DFT results

VMgO3 (space group No. 63), -0.8% biaxial strain in the (100) plane by PET-OMat-S (machine-learned potential) -> lowest zone-center optical phonon frequency (negative if imaginary) 82.07 cm-1
Ni2Fe3Ta (space group No. 42) by SevenNet-l3i5 (machine-learned potential) (remark: doubtful: it relaxed to a cell whose proportions differ from the given one's by over 8%) -> lowest zone-center optical phonon frequency (negative if imaginary) 75.66 cm-1
AgCuS4O10 (space group No. 2), on the lattice of CuAgSe4O10 by MACE-MPA-0+D3(BJ) (machine-learned potential) -> lowest zone-center optical phonon frequency (negative if imaginary) 19.47 cm-1
Ga2FeTe4 (space group No. 111), -1.2% uniaxial strain along [001] by DFT-r2SCAN (remark: not the ground state) -> lowest zone-center optical phonon frequency (negative if imaginary) 56.33 cm-1
Be4NaAs3 (space group No. 166) by PET-MAD-S 1.6 (machine-learned potential) -> lowest zone-center optical phonon frequency (negative if imaginary) 81.82 cm-1
InNiYSi2 (space group No. 119) by DFT-HSE06 -> lowest zone-center optical phonon frequency (negative if imaginary) 83.04 cm-1
Hg3La2Ba (space group No. 123), on the lattice of CaLa2Hg3 by HSEsol -> lowest zone-center optical phonon frequency (negative if imaginary) 47.00 cm-1
ZnGaScO4 (space group No. 160), +0.75% biaxial strain in the (0001) plane by DFT-PBEsol -> lowest zone-center optical phonon frequency (negative if imaginary) 101.9 cm-1, one-third of the trace of the high-frequency dielectric tensor 4.471, orientationally averaged refractive index in the long-wavelength limit 2.115, birefringence (ne − no) -0.025
Co2PtSc (space group No. 123), at 10 GPa by DFT-HSE06 -> lowest zone-center optical phonon frequency (negative if imaginary) 150.9 cm-1
Cu3Au-type Ni3Mn, +1% uniaxial strain along [110] by DFT-PBEsol -> lowest zone-center optical phonon frequency (negative if imaginary) 217.8 cm-1
Mg2AsP7 (space group No. 1), -1% biaxial strain in the (001) plane by DFT-PBEsol -> lowest zone-center optical phonon frequency (negative if imaginary) 112.8 cm-1
Al2Ca2S5 (space group No. 46) by DFT-PBEsol -> lowest zone-center optical phonon frequency (negative if imaginary) 55.14 cm-1, one-third of the trace of the high-frequency dielectric tensor 5.813, orientationally averaged refractive index in the long-wavelength limit 2.411